Simulation summary

HSE06+D3 run on CdHSBr (space group P6₃mc, No. 186) finished: calculated least direct gap = 3.75 eV, density = 4.44 g/cm³, energy above competing phases = 23 meV/atom
HSE06 run on ZrHg₂F₈ (space group I4̄2m, No. 121) finished: calculated least direct gap = 4.96 eV
HSE06 run on Ag₂SrGeSe₄ (space group I222, No. 23) finished: calculated least direct gap = 0.84 eV
r²SCAN+U run on CoVO3 (space group P-1) finished: calculated least direct gap = 1.36 eV
HSE06 run on CdIBr (space group Pmmn, No. 59) finished: calculated least direct gap = 3.03 eV
HSE06 run on Li2ZnSnTe4 (space group I-4) finished: calculated least direct gap = 1.99 eV
rev-vdW-DF2 run on Ca₃GeTe₄ (space group R3m, No. 160) finished: calculated least direct gap = 1.18 eV
HSE06 run on NaAgN₂O₆ (space group R3̄, No. 148) finished: calculated least direct gap = 3.98 eV